1. gaseous Mg(NMe2)2, name: bis(dimethylamido)magnesium: binary-encounter-Bethe (BEB) theory on Hartree-Fock orbitals with an ωB97M-V threshold (remark: not checked against measurements) peak electron-impact TICS 19.4 Å², electron kinetic energy at the ionisation cross-section peak (E_peak) 70 eV
2. gaseous SnMe2(OMe), name: methoxodimethyltin: binary-encounter-Bethe (BEB) theory on Hartree-Fock orbitals with an ωB97M-V threshold (remark: not checked against measurements) peak electron-impact TICS 14.2 Å², electron kinetic energy at the ionisation cross-section peak (E_peak) 72 eV